Computed values

Compound  Case  Theory  Remark  ¹⁷O quadrupolar coupling constant C_Q [MHz]
low-density a-InGaZnO4 (ρ = 5.53 g/cm³)  O atom (bonded to 3 In and 1 Zn; 3.66 Å from the defect) at interstitial H (charge -1; as a hydroxyl; nearest metals Ga at 2.4 Å, In at 2.6 Å, In at 2.8 Å, Ga at 2.8 Å and In at 2.8 Å)  LAK on r2SCAN geometries  such values missed their lab check; a learned potential made the glass; the structure isn't a minimum in HSE06; metals trap two of the electrons, and in HSE06 such forms are almost never as stable as charge +1; includes a lasting rearrangement of the glass  0.54